Calculated properties

compound; system; method; remark; relative Gibbs energy of transition state 7 (separated reactants = 0), Si–N bond cleavage, 25 °C [kJ mol⁻¹]; G_rel of the product complex (25 °C, reference: infinitely separated reactants) [kJ mol⁻¹]
scission by HF(aq) with H₃PO₄(aq) of the Si–N bond in the Si(NH₂)₂(OH)-N(SiH₃)₂ cluster model of SiN_x; 3 extra explicit H2O, [preassociated etchant] = 1 M, associative mechanism; ωB97M-V/C-PCM//B3LYP-D4; this method missed its lab check; -31.1; -87.0